## NiAl (space group Pm3̄m), self-supporting film (orientation (110), thickness 3.04 nm), 15 atomic layers, with 8.6 N atoms/nm² adsorbed in an ordered layer on the top face, 300 K, current along [001]
PBEsol on rescaled r²SCAN geometries results
remark: not checked against measurements
ballistic conductance per width: 31.3 G₀/nm
ballistic conductance per cross-sectional area: 0.798 ×10¹⁵ S/m²
ratio to the bulk's ballistic conductance per area: 0.802
ratio to the bulk's conductivity (at the same constant relaxation time): 0.626
ratio to the clean film's ballistic conductance (along the same crystal direction): 0.834

## MoP (space group P6̄m2), self-supporting film (orientation (0001), thickness 1.75 nm), 11 atomic layers, both faces Mo-terminated, with 5.5 O atoms/nm² adsorbed in an ordered layer on the top face, 300 K, current along [11-20]
r2SCAN meta-GGA results
remark: not checked against measurements
ballistic conductance per width (Fermi level shifted by -0.2 eV): 11.3 G₀/nm
ballistic conductance per width (Fermi level shifted by -0.1 eV): 10.7 G₀/nm
ballistic conductance per width (Fermi level shifted by +0.1 eV): 11.0 G₀/nm
ballistic conductance per width (Fermi level shifted by +0.2 eV): 11.2 G₀/nm

## TiSi (space group Pnma), self-supporting film (orientation (010), thickness 0.54 nm), 3 atomic layers, 300 K, current along [100]
RPBE on rescaled r²SCAN geometries results
remark: not checked against measurements
ballistic conductance per width (Fermi level shifted by -0.2 eV): 2.93 G₀/nm
ballistic conductance per width (Fermi level shifted by -0.1 eV): 1.74 G₀/nm
ballistic conductance per width (Fermi level shifted by +0.1 eV): 1.88 G₀/nm
ballistic conductance per width (Fermi level shifted by +0.2 eV): 2.37 G₀/nm

## MoSi₂ (space group I4/mmm), self-supporting film (orientation (110), thickness 1.81 nm), 8 atomic layers, with 5.6 N atoms/nm² adsorbed in an ordered layer on the top face, 300 K, current along [1-10]
RPBE on rescaled r²SCAN geometries results
remark: not checked against measurements
ballistic conductance per width: 5.33 G₀/nm
ballistic conductance per cross-sectional area: 0.226 ×10¹⁵ S/m²
ratio to the bulk's ballistic conductance per area: 1.95
ratio to the bulk's conductivity (at the same constant relaxation time): 0.933
ratio to the clean film's ballistic conductance (along the same crystal direction): 0.786

## NiSi (space group Pnma), self-supporting film (orientation (010), thickness 2.34 nm), 14 atomic layers, 300 K, current along [001]
RPBE on rescaled r²SCAN geometries results
remark: not checked against measurements
ballistic conductance per width: 12.5 G₀/nm
ballistic conductance per cross-sectional area: 0.408 ×10¹⁵ S/m²
ratio to the bulk's ballistic conductance per area: 0.832
ratio to the bulk's conductivity (at the same constant relaxation time): 0.571

## IrAl (space group Pm3̄m), self-supporting film (orientation (110), thickness 1.06 nm), 5 atomic layers, with 7.9 N atoms/nm² adsorbed in an ordered layer on the top face, 300 K, current along [1-10]
r2SCAN meta-GGA results
remark: not checked against measurements; the adsorbed layer is unstable against desorbing as molecules
ballistic conductance per width (Fermi level shifted by -0.2 eV): 7.27 G₀/nm
ballistic conductance per width (Fermi level shifted by -0.1 eV): 6.52 G₀/nm
ballistic conductance per width (Fermi level shifted by +0.1 eV): 5.01 G₀/nm
ballistic conductance per width (Fermi level shifted by +0.2 eV): 4.58 G₀/nm

## Ir (space group Fm3̄m), self-supporting film (orientation (110), thickness 0.68 nm), 5 atomic layers, with 9.5 H atoms/nm² adsorbed in an ordered layer on the top face, 300 K, current along [1-10]
r2SCAN meta-GGA results
remark: not checked against measurements; magnetic here, unlike the bulk, perhaps spuriously; functionals differ widely on its moments
ballistic conductance per width: 14.1 G₀/nm
ballistic conductance per cross-sectional area: 1.60 ×10¹⁵ S/m²
ratio to the bulk's ballistic conductance per area: 0.799
ratio to the bulk's conductivity (at the same constant relaxation time): 0.518
share of the ballistic conductance in the majority spin channel: 49 %
ratio to the clean film's ballistic conductance (along the same crystal direction): 1.09

## CuAl₂ (space group I4/mcm), self-supporting film (orientation (110), thickness 1.84 nm), 17 atomic layers, both faces Al-terminated and cut 1.35 Å above the next Al layer, with 4.9 H atoms/nm² adsorbed in an ordered layer on the top face, 300 K, current along [1-1-1]
PBEsol on rescaled r²SCAN geometries results
remark: not checked against measurements
ballistic conductance per width (Fermi level shifted by -0.2 eV): 16.9 G₀/nm
ballistic conductance per width (Fermi level shifted by -0.1 eV): 16.4 G₀/nm
ballistic conductance per width (Fermi level shifted by +0.1 eV): 16.1 G₀/nm
ballistic conductance per width (Fermi level shifted by +0.2 eV): 15.3 G₀/nm

## CoSi (space group P2₁3), self-supporting film (orientation (100), thickness 0.66 nm), 12 atomic layers, both faces Co/Si-terminated and cut 1.32 Å above the next Co/Si layer, 300 K, current along the less conductive in-plane <100> axis
RPBE on rescaled r²SCAN geometries results
remark: not checked against measurements; functionals differ widely on its moments
ballistic conductance per width (Fermi level shifted by -0.2 eV): 3.78 G₀/nm
ballistic conductance per width (Fermi level shifted by -0.1 eV): 4.14 G₀/nm
ballistic conductance per width (Fermi level shifted by +0.1 eV): 2.86 G₀/nm
ballistic conductance per width (Fermi level shifted by +0.2 eV): 3.19 G₀/nm

## CoAl (space group Pm3̄m), self-supporting film (orientation (110), thickness 0.8 nm), 4 atomic layers, with 8.9 H atoms/nm² adsorbed in an ordered layer on the top face, 300 K, current along [001]
DFT (PBEsol) results
remark: not checked against measurements
ballistic conductance per width: 7.37 G₀/nm
ballistic conductance per cross-sectional area: 0.715 ×10¹⁵ S/m²
ratio to the bulk's ballistic conductance per area: 1.47
ratio to the bulk's conductivity (at the same constant relaxation time): 1.07
ratio to the clean film's ballistic conductance (along the same crystal direction): 0.775

## Pd2Si (space group P-62m), free-standing 0.56 nm thick (10-10) film, 7 atomic layers, both faces Pd-terminated and cut 0.34 Å above the next Si layer, 300 K, current along [0001]
PBEsol on rescaled r²SCAN geometries results
remark: not checked against measurements
ballistic conductance per width (Fermi level shifted by -0.2 eV): 3.28 G₀/nm
ballistic conductance per width (Fermi level shifted by -0.1 eV): 3.24 G₀/nm
ballistic conductance per width (Fermi level shifted by +0.1 eV): 2.29 G₀/nm
ballistic conductance per width (Fermi level shifted by +0.2 eV): 2.27 G₀/nm

## WSi₂ (space group I4/mmm), self-supporting film (orientation (110), thickness 0.68 nm), 3 atomic layers, with 5.6 H atoms/nm² adsorbed in an ordered layer on the top face, 300 K, current along [1-10]
r2SCAN meta-GGA results
remark: not checked against measurements
ballistic conductance per width: 3.65 G₀/nm
ballistic conductance per cross-sectional area: 0.415 ×10¹⁵ S/m²
ratio to the bulk's ballistic conductance per area: 3.16
ratio to the bulk's conductivity (at the same constant relaxation time): 1.10
ratio to the clean film's ballistic conductance (along the same crystal direction): 0.521

## Mo (space group Im3̄m), self-supporting film (orientation (110), thickness 1.78 nm), 8 atomic layers, 300 K, current along [1-1-1]
PBEsol on rescaled r²SCAN geometries results
remark: not checked against measurements
ballistic conductance per width (Fermi level shifted by -0.2 eV): 30.5 G₀/nm
ballistic conductance per width (Fermi level shifted by -0.1 eV): 30.9 G₀/nm
ballistic conductance per width (Fermi level shifted by +0.1 eV): 32.9 G₀/nm
ballistic conductance per width (Fermi level shifted by +0.2 eV): 35.4 G₀/nm

## Ru (space group P6₃/mmc), self-supporting film (orientation (0001), thickness 1.49 nm), 7 atomic layers, 300 K, current along [1-100]
PBEsol + non-self-consistent spin-orbit coupling on rescaled r²SCAN geometries results
remark: not checked against measurements
ballistic conductance per width (Fermi level shifted by -0.2 eV): 29.3 G₀/nm
ballistic conductance per width (Fermi level shifted by -0.1 eV): 30.9 G₀/nm
ballistic conductance per width (Fermi level shifted by +0.1 eV): 29.0 G₀/nm
ballistic conductance per width (Fermi level shifted by +0.2 eV): 28.9 G₀/nm

## RuAl (space group Pm3̄m), self-supporting film (orientation (110), thickness 0.63 nm), 3 atomic layers, with 7.9 F atoms/nm² adsorbed in an ordered layer on the top face, 300 K, current along [1-10]
r2SCAN meta-GGA results
remark: not checked against measurements
ballistic conductance per width (Fermi level shifted by -0.2 eV): 7.06 G₀/nm
ballistic conductance per width (Fermi level shifted by -0.1 eV): 6.07 G₀/nm
ballistic conductance per width (Fermi level shifted by +0.1 eV): 3.78 G₀/nm
ballistic conductance per width (Fermi level shifted by +0.2 eV): 3.85 G₀/nm

## TiAl (space group P4/mmm), self-supporting film (orientation (111), thickness 0.46 nm), indices of the four-atom cell, 2 atomic layers, 300 K, current along [11-2]
r2SCAN meta-GGA results
remark: not checked against measurements; a lower magnetic state may have been missed; magnetic here, unlike the bulk, perhaps spuriously
ballistic conductance per width: 4.49 G₀/nm
ballistic conductance per cross-sectional area: 0.753 ×10¹⁵ S/m²
ratio to the bulk's ballistic conductance per area: 0.946
ratio to the bulk's conductivity (at the same constant relaxation time): 0.923
share of the ballistic conductance in the majority spin channel: 54 %

## Ag (space group Fm3̄m), self-supporting film (orientation (111), thickness 1.9 nm), 8 atomic layers, 300 K, current along [10-1]
PBEsol on rescaled r²SCAN geometries results
remark: not checked against measurements
ballistic conductance per width: 22.4 G₀/nm
ballistic conductance per cross-sectional area: 0.926 ×10¹⁵ S/m²
ratio to the bulk's ballistic conductance per area: 1.00
ratio to the bulk's conductivity (at the same constant relaxation time): 0.947

## NbAs (space group I4₁md), self-supporting film (orientation (001), thickness 2.36 nm), 16 atomic layers, unlike faces with the top one Nb-terminated, 300 K, current along the more conductive in-plane <100> axis
RPBE on rescaled r²SCAN geometries results
remark: not checked against measurements
ballistic conductance per width (Fermi level shifted by -0.2 eV): 10.5 G₀/nm
ballistic conductance per width (Fermi level shifted by -0.1 eV): 8.83 G₀/nm
ballistic conductance per width (Fermi level shifted by +0.1 eV): 5.59 G₀/nm
ballistic conductance per width (Fermi level shifted by +0.2 eV): 6.09 G₀/nm

## RuSi (space group Pm3̄m), self-supporting film (orientation (111), thickness 0.42 nm), 5 atomic layers, both faces Si-terminated, 300 K, current along [1-21]
PBEsol + non-self-consistent spin-orbit coupling on rescaled r²SCAN geometries results
remark: not checked against measurements
ballistic conductance per width: 4.87 G₀/nm
ballistic conductance per cross-sectional area: 0.898 ×10¹⁵ S/m²
ratio to the bulk's ballistic conductance per area: 2.07
ratio to the bulk's conductivity (at the same constant relaxation time): 1.30

## Al₃Sc (space group Pm3̄m), self-supporting film (orientation (111), thickness 0.71 nm), 3 atomic layers, with 3.5 N atoms/nm² adsorbed in an ordered layer on the top face, 300 K, current along [10-1]
RPBE on rescaled r²SCAN geometries results
remark: not checked against measurements
ballistic conductance per width (Fermi level shifted by -0.2 eV): 3.88 G₀/nm
ballistic conductance per width (Fermi level shifted by -0.1 eV): 3.55 G₀/nm
ballistic conductance per width (Fermi level shifted by +0.1 eV): 3.01 G₀/nm
ballistic conductance per width (Fermi level shifted by +0.2 eV): 3.48 G₀/nm

## Al₃Ti (space group I4/mmm), self-supporting film (orientation (112), thickness 0.46 nm), D022 structure, 2 atomic layers, 300 K, current along [11-1]
RPBE on rescaled r²SCAN geometries results
remark: not checked against measurements; functionals differ widely on its moments
ballistic conductance per width: 2.40 G₀/nm
ballistic conductance per cross-sectional area: 0.401 ×10¹⁵ S/m²
ratio to the bulk's ballistic conductance per area: 0.799
ratio to the bulk's conductivity (at the same constant relaxation time): 0.729

## TaP (space group I41md), free-standing 0.43 nm thick (112) film, 4 atomic layers, unlike faces with the top one Ta-terminated, 300 K, current along [11-1]
PBEsol on rescaled r²SCAN geometries results
remark: not checked against measurements; very sensitive to the Fermi level
ballistic conductance per width: 0.389 G₀/nm
ballistic conductance per cross-sectional area: 0.0698 ×10¹⁵ S/m²
ratio to the bulk's ballistic conductance per area: 2.23
ratio to the bulk's conductivity (at the same constant relaxation time): 1.83

## Ta (space group Im3̄m), self-supporting film (orientation (110), thickness 1.17 nm), 5 atomic layers, with 6.5 N atoms/nm² adsorbed in an ordered layer on the top face, 300 K, current along [001]
PBEsol + non-self-consistent spin-orbit coupling on rescaled r²SCAN geometries results
remark: not checked against measurements
ballistic conductance per width: 21.2 G₀/nm
ballistic conductance per cross-sectional area: 1.42 ×10¹⁵ S/m²
ratio to the bulk's ballistic conductance per area: 0.761
ratio to the bulk's conductivity (at the same constant relaxation time): 0.577
ratio to the clean film's ballistic conductance (along the same crystal direction): 0.841

## CoSi2 (space group Fm-3m), free-standing 1.84 nm thick (111) film, 18 atomic layers, both faces Si-terminated and cut 0.77 Å above the next Co layer, with 8.2 H atoms/nm² adsorbed in an ordered layer on the top face, 300 K, current along [1-21]
RPBE on rescaled r²SCAN geometries results
remark: not checked against measurements
ballistic conductance per width: 16.1 G₀/nm
ballistic conductance per cross-sectional area: 0.667 ×10¹⁵ S/m²
ratio to the bulk's ballistic conductance per area: 0.836
ratio to the bulk's conductivity (at the same constant relaxation time): 0.675
ratio to the clean film's ballistic conductance (along the same crystal direction): 0.839

## RhAl (space group Pm-3m), free-standing 1.94 nm thick (100) film, 13 atomic layers, both faces Al-terminated, 300 K, current along [010]
r2SCAN meta-GGA results
remark: not checked against measurements; magnetic here, unlike the bulk, perhaps spuriously
ballistic conductance per width (Fermi level shifted by -0.2 eV): 12.6 G₀/nm
ballistic conductance per width (Fermi level shifted by -0.1 eV): 13.4 G₀/nm
ballistic conductance per width (Fermi level shifted by +0.1 eV): 15.0 G₀/nm
ballistic conductance per width (Fermi level shifted by +0.2 eV): 16.2 G₀/nm

## Al (space group Fm-3m), free-standing 2.96 nm thick (110) film, 21 atomic layers, 300 K, current along [1-10]
RPBE on rescaled r²SCAN geometries results
remark: not checked against measurements
ballistic conductance per width: 49.6 G₀/nm
ballistic conductance per cross-sectional area: 1.27 ×10¹⁵ S/m²
ratio to the bulk's ballistic conductance per area: 0.883
ratio to the bulk's conductivity (at the same constant relaxation time): 0.767

## Os (space group P63/mmc), free-standing 1.19 nm thick (10-10) film, 10 atomic layers, both faces Os-terminated and cut 0.79 Å above the next layer, 300 K, current along [0001]
PBEsol + non-self-consistent spin-orbit coupling on rescaled r²SCAN geometries results
remark: not checked against measurements; functionals differ widely on its moments
ballistic conductance per width: 12.9 G₀/nm
ballistic conductance per cross-sectional area: 0.843 ×10¹⁵ S/m²
ratio to the bulk's ballistic conductance per area: 0.605
ratio to the bulk's conductivity (at the same constant relaxation time): 0.327

## Rh (space group Fm3̄m), self-supporting film (orientation (111), thickness 0.88 nm), 4 atomic layers, 300 K, current along [10-1]
RPBE on rescaled r²SCAN geometries results
remark: not checked against measurements
ballistic conductance per width (Fermi level shifted by -0.2 eV): 22.3 G₀/nm
ballistic conductance per width (Fermi level shifted by -0.1 eV): 21.9 G₀/nm
ballistic conductance per width (Fermi level shifted by +0.1 eV): 20.1 G₀/nm
ballistic conductance per width (Fermi level shifted by +0.2 eV): 20.1 G₀/nm

## Mo₂N (space group I4₁/amd), self-supporting film (orientation (001), thickness 0.4 nm), 6 atomic layers, 300 K, current along the less conductive in-plane <100> axis
PBEsol on rescaled r²SCAN geometries results
remark: not checked against measurements
ballistic conductance per width (Fermi level shifted by -0.2 eV): 1.68 G₀/nm
ballistic conductance per width (Fermi level shifted by -0.1 eV): 1.26 G₀/nm
ballistic conductance per width (Fermi level shifted by +0.1 eV): 2.57 G₀/nm
ballistic conductance per width (Fermi level shifted by +0.2 eV): 2.55 G₀/nm

## Cu (space group Fm3̄m), self-supporting film (orientation (110), thickness 1.14 nm), 9 atomic layers, 300 K, current along [001]
r2SCAN meta-GGA results
remark: not checked against measurements
ballistic conductance per width (Fermi level shifted by -0.2 eV): 13.9 G₀/nm
ballistic conductance per width (Fermi level shifted by -0.1 eV): 14.0 G₀/nm
ballistic conductance per width (Fermi level shifted by +0.1 eV): 14.2 G₀/nm
ballistic conductance per width (Fermi level shifted by +0.2 eV): 14.4 G₀/nm

## TiSi₂ (space group Fddd), self-supporting film (orientation (010), thickness 1.85 nm), with a the shortest axis and c the longest, 27 atomic layers, both faces Si-terminated and cut 0.72 Å above the next Ti layer, 300 K, current along [10-1]
RPBE on rescaled r²SCAN geometries results
remark: not checked against measurements
ballistic conductance per width (Fermi level shifted by -0.2 eV): 11.2 G₀/nm
ballistic conductance per width (Fermi level shifted by -0.1 eV): 10.9 G₀/nm
ballistic conductance per width (Fermi level shifted by +0.1 eV): 9.79 G₀/nm
ballistic conductance per width (Fermi level shifted by +0.2 eV): 9.46 G₀/nm

## NiSi2 (space group Fm-3m), free-standing 1.71 nm thick (110) film, 9 atomic layers, 300 K, current along [001]
PBEsol on rescaled r²SCAN geometries results
remark: not checked against measurements
ballistic conductance per width (Fermi level shifted by -0.2 eV): 9.94 G₀/nm
ballistic conductance per width (Fermi level shifted by -0.1 eV): 11.0 G₀/nm
ballistic conductance per width (Fermi level shifted by +0.1 eV): 12.6 G₀/nm
ballistic conductance per width (Fermi level shifted by +0.2 eV): 13.3 G₀/nm